When the Mo monomer on Co(0001) with a quarter of the first-layer atoms replaced by Ni is calculated with RPBE (remark: the same calculation in r2SCAN+rVV10 missed its lab check on metal adatoms; functionals disagree on its spin; the added element's arrangement is assumed), the Ead, free-atom reference (negative for exothermic adsorption) is -3.399 eV.